When a neutral V_Se center (site 3 of 5) in ordered NbWS1.5Se2.5 (Pm) (24-atom cell) is calculated with r²SCAN+D3(BJ), the mean outward shift of the defect site's first shell of neighbours is -0.154 Å and the largest shift of a host atom is 0.207 Å.

We ran r2SCAN on a neutral V_Zr center (next to 4 Cu and 3 P) in Zr2CuP (Amm2) (28-atom cell) and found that its mean outward shift of the defect site's first shell of neighbours is -0.167 Å and its largest shift of a host atom is 0.399 Å.

When a neutral Ta_Ti center in TiTaO4 (P2_1/c) (36-atom cell) is calculated with r2SCAN, the mean outward shift of the defect site's first shell of neighbours is -0.061 Å and the largest shift of a host atom is 0.120 Å.

When a neutral Cu_Mg center in SrMgCu2 (P6_3/mmc) (32-atom cell) is calculated with r2SCAN, the mean outward shift of the defect site's first shell of neighbours is -0.115 Å and the largest shift of a host atom is 0.115 Å.

We ran r²SCAN+D3(BJ) on a neutral S_Sn center (site 1 of 2) in ordered SnW0.5Mo0.5S4 (P3m1) (36-atom cell) and found that its mean outward shift of the defect site's first shell of neighbours is -0.009 Å and its largest shift of a host atom is 0.410 Å.

When a neutral V_Fe center (next to 2 Co, 2 Fe, 6 Ni and 2 Pt) in Fe3CoPtNi3 (Fmmm) (32-atom cell) is calculated with PBEsol, the mean outward shift of the defect site's first shell of neighbours is -0.029 Å and the largest shift of a host atom is 0.090 Å.

We ran r2SCAN on a neutral V_As center (site 4 of 5) in ordered InP0.375As0.625 (P3m1) (48-atom cell) and found that its mean outward shift of the defect site's first shell of neighbours is -0.357 Å and its largest shift of a host atom is 0.433 Å.

When a neutral Ca_Fe center in double perovskite Ca2FeOsO6 (P2_1/c) (40-atom cell) is calculated with r2SCAN, the mean outward shift of the defect site's first shell of neighbours is 0.162 Å and the largest shift of a host atom is 0.211 Å.

When a neutral Cu_Ga center in LaCu3Ga4 (P4/mmm) (32-atom cell) is calculated with r2SCAN, the mean outward shift of the defect site's first shell of neighbours is -0.036 Å and the largest shift of a host atom is 0.083 Å.

We ran PBEsol on a neutral V_Cr center in Hf2CrMn3 (R-3m) (24-atom cell) and found that its mean outward shift of the defect site's first shell of neighbours is -0.048 Å and its largest shift of a host atom is 0.072 Å.

When a neutral V_P center (site 2 of 4) in In2Al5P4Sb3 (Cm) (70-atom cell) is calculated with r2SCAN, the mean outward shift of the defect site's first shell of neighbours is -0.309 Å and the largest shift of a host atom is 0.667 Å.

When a neutral Mo_Te center (site 2 of 4) in MoTe2 (P-6m2) (48-atom cell) is calculated with r²SCAN+rVV10, the mean outward shift of the defect site's first shell of neighbours is -0.178 Å and the largest shift of a host atom is 0.182 Å.

We ran r2SCAN on a neutral Te_Ge center in PdGeTe (P2_13) (24-atom cell) and found that its mean outward shift of the defect site's first shell of neighbours is 0.097 Å and its largest shift of a host atom is 0.138 Å.

When a neutral Mo vacancy (site 1 of 3) in Hf2Ta3Mo3C8 (P1) (32-atom cell) is calculated with r2SCAN, the mean outward shift of the defect site's first shell of neighbours is 0.011 Å.

We ran r2SCAN on a neutral V_Zn center in TiNiZnIn (F-43m) (32-atom cell) and found that its mean outward shift of the defect site's first shell of neighbours is -0.109 Å and its largest shift of a host atom is 0.127 Å.

When a neutral Y vacancy in YZrSe3 (P-1) (30-atom cell) is calculated with r2SCAN, the mean outward shift of the defect site's first shell of neighbours is 0.026 Å and the largest shift of a host atom is 0.309 Å.

When a neutral P-on-Ta antisite (site 1 of 3) in Ta3Nb3AsP5 (Cm) (36-atom cell) is calculated with r2SCAN, the mean outward shift of the defect site's first shell of neighbours is 0.006 Å and the largest shift of a host atom is 0.070 Å.

When a neutral V_Ni center (next to 2 Co and 10 Ni) in CoNi7 (Fm-3m) (32-atom cell) is calculated with PBEsol, the mean outward shift of the defect site's first shell of neighbours is -0.028 Å and the largest shift of a host atom is 0.037 Å.

When a neutral V_Al center (next to 6 Al and 6 W) in TiWAlC (P-6m2) (32-atom cell) is calculated with r2SCAN, the mean outward shift of the defect site's first shell of neighbours is -0.011 Å and the largest shift of a host atom is 0.045 Å.

When a neutral V_Bi center in Ti5InBi2 (C2/c) (32-atom cell) is calculated with r2SCAN, the mean outward shift of the defect site's first shell of neighbours is -0.391 Å and the largest shift of a host atom is 2.361 Å.

When a neutral Nb_Rh center in Nb2RhAu2 (Immm) (35-atom cell) is calculated with r2SCAN, the mean outward shift of the defect site's first shell of neighbours is 0.056 Å and the largest shift of a host atom is 0.074 Å.

We ran PBEsol on a neutral V_Ni center (site 1 of 4) in ScNi8Au3 (R3m) (36-atom cell) and found that its mean outward shift of the defect site's first shell of neighbours is -0.072 Å and its largest shift of a host atom is 0.090 Å.

When a neutral V_Cs center in CsCu4S3 (P4/mmm) (32-atom cell) is calculated with r2SCAN, the mean outward shift of the defect site's first shell of neighbours is 0.001 Å and the largest shift of a host atom is 0.035 Å.

We ran r2SCAN on a neutral Cd_Mg center (site 2 of 3) in Mg3Cd3S5Se (Pm) (24-atom cell) and found that its mean outward shift of the defect site's first shell of neighbours is 0.075 Å and its largest shift of a host atom is 0.092 Å.

We ran r2SCAN on a neutral Al-on-Zn antisite in ZnVAlO4 (Imma) (28-atom cell) and found that its mean outward shift of the defect site's first shell of neighbours is -0.152 Å and its largest shift of a host atom is 0.161 Å.

We ran r2SCAN on a neutral Zn_Ti center in Ti2ZnAl3 (P6_3/mmc) (36-atom cell) and found that its mean outward shift of the defect site's first shell of neighbours is 0.030 Å and its largest shift of a host atom is 0.075 Å.

We ran r2SCAN on a neutral Ti_Al center in TiNiAl2 (P4/mmm) (32-atom cell) and found that its mean outward shift of the defect site's first shell of neighbours is 0.005 Å and its largest shift of a host atom is 0.020 Å.

When a neutral La vacancy in La2ZnVO6 (R-3) (30-atom cell) is calculated with r2SCAN, the mean outward shift of the defect site's first shell of neighbours is 0.150 Å and the largest shift of a host atom is 0.410 Å.

We ran r2SCAN on a neutral V_In center in InGa2P3 (P-4m2) (24-atom cell) and found that its mean outward shift of the defect site's first shell of neighbours is -0.139 Å and its largest shift of a host atom is 0.218 Å.

When a neutral Ga_Ag center in Au5AgGa (P4/mmm) (28-atom cell) is calculated with r2SCAN, the mean outward shift of the defect site's first shell of neighbours is -0.019 Å and the largest shift of a host atom is 0.024 Å.

When a neutral Sc-on-Hf antisite (site 2 of 3) in Sc3Hf5N8 (R-3m) (32-atom cell) is calculated with r2SCAN, the mean outward shift of the defect site's first shell of neighbours is 0.014 Å and the largest shift of a host atom is 0.016 Å.

When a neutral Cu-on-Ru antisite in RuCu3S4 (I-42m) (32-atom cell) is calculated with r2SCAN, the mean outward shift of the defect site's first shell of neighbours is 0.013 Å and the largest shift of a host atom is 0.074 Å.